First-principles data

[DFT (PBEsol)] rock-salt lead(II) telluride in Fm-3m: theoretical density = 8.366 g/cm3, nearest-neighbor distance averaged over all atoms = 3.215 angstrom, cell length a = 6.430 angstrom, mean distance between the tellurium site and the 6 closest atoms = 3.215 angstrom; vs expt.: density = 8.16 g/cm³ (300 K), a = 6.46 Å (single crystal, 300 K)
[DFT-LDA] Cs2F4Hg in I4/mmm, (001)-plane biaxial strain: +3%, cell clamped out of plane: E(ε) − E(0) = 9.141 meV atom⁻¹, ⟨σ∥⟩ (tension positive) = 2.140 GPa
[GW (G0W0@PBE)] lithium niobite (LiNbO2), (0001)-plane biaxial strain: +1%, cell clamped out of plane: calculated Eg = 2.34 eV
[PBE+D3(BJ)] O3Sn2Zn in P4/nmm, under an applied pressure of 2 GPa: calculated Eg = 0.00 eV